r²SCAN gives intermetallic BaZnGaSn2 [I-4m2, no. 119] a DOS within ~0.2 eV of EF of 0.199 states/eV per atom, a free-carrier plasma energy averaged over all directions of 4.126 eV, an intraband plasma energy for polarisation parallel to the basal plane of 4.894 eV, a ħω_p,c of 1.778 eV, a mean ρ0 × λ over crystal directions of 29.34 10⁻¹⁶ Ω m² and an in-plane ρλ product of 21.40 10⁻¹⁶ Ω m².
r²SCAN gives intermetallic Nb2W3 [R-3m, no. 166] a DOS within ~0.2 eV of EF of 0.486 states/eV per atom.